crystal  space group  case  method  remark  result
C₂₀H₁₆Br₂  P-1  -  r2SCAN+D4  -  directional harmonic mean hole mass ⟨1/mh*⟩⁻¹ 4.944 m_e
ordered W₀.₂₅Mo₀.₇₅Se₂  P-6m2  biaxially strained by -1% in the (0001) plane  r²SCAN  -  directional harmonic mean hole mass ⟨1/mh*⟩⁻¹ 1.082 m_e
C8H12  C2/c  at 6 GPa  PBEsol+D3(BJ)  -  directional harmonic mean hole mass ⟨1/mh*⟩⁻¹ 4.245 m_e
cesium hexafluoroosmate(V) (CsOsF₆)  R-3m  -  HSE06  doubtful  directional harmonic mean hole mass ⟨1/mh*⟩⁻¹ 8.503 m_e
LiLuNiGe  F-43m  -  r²SCAN  -  directional harmonic mean hole mass ⟨1/mh*⟩⁻¹ 0.271 m_e
ordered In₀.₃₇₅Ga₀.₆₂₅P₀.₇₅As₀.₂₅  R3m  -  PBEsol  doubtful: the gap is so narrow that the bands may be inverted  directional harmonic mean hole mass ⟨1/mh*⟩⁻¹ 0.174 m_e
nitrogen (N)  P6₃/mmc  -  rev-vdW-DF2  doubtful  directional harmonic mean hole mass ⟨1/mh*⟩⁻¹ 3.211 m_e
WSSe  P3m1  biaxially strained by -0.75% in the (0001) plane  r2SCAN+D3(BJ)  -  directional harmonic mean hole mass ⟨1/mh*⟩⁻¹ 0.872 m_e; energy relative to the unstrained structure 1.953 meV per atom; direction-averaged in-plane stress σip (positive for tension) -2.113 GPa